Simulation summary

compound; theory; remark; low-frequency dielectric constant
non-crystalline 41.8Nb2O5·25.5TiO2·18.4BaO·14.2SiO2; r2SCAN; a learned potential made the glass; 23.231
non-crystalline Hf0.35Y0.34Zr0.31O1.032N0.532; r2SCAN; a learned potential made the glass; 23.087
non-crystalline 40.8In2O3·26.8SnO2·19.7WO3·12.7SiO2; r2SCAN; a learned potential made the glass; 14.731
non-crystalline 30.5PbO·17.9ZnO·5.3La2O3·46.3TeO2; r2SCAN; a learned potential made the glass; 18.004